{"formula": "InAl4Sb4P", "sg": "Cm", "xc": "HSE06 hybrid DFT", "cell volume per atom [A^3/atom]": 28.3}
{"formula": "anti-ThCr2Si2-type La2BiO2", "case": "+1.6% biaxial strain parallel to (001), zero out-of-plane strain", "xc": "HSE06 hybrid DFT", "DOS near EF (about ±0.2 eV) [states/eV per atom]": 0.132, "strain energy [meV/atom]": 6.195, "average in-plane stress (σxx + σyy)/2 (tensile > 0) [GPa]": 2.533}
{"formula": "tetragonal Cs2NiF5", "sg": "P4/mmm", "case": "-3.6% strain applied along the [001] axis", "xc": "sX-LDA", "maximum site-projected spin moment [μB]": 1.224}
{"formula": "orthorhombic Sr2Ru4Ge2AsP", "sg": "Amm2", "case": "biaxially strained by +2% in the (100) plane", "xc": "r²SCAN+rVV10", "remark": "doubtful", "DOS near EF (about ±0.2 eV) [states/eV per atom]": 0.435}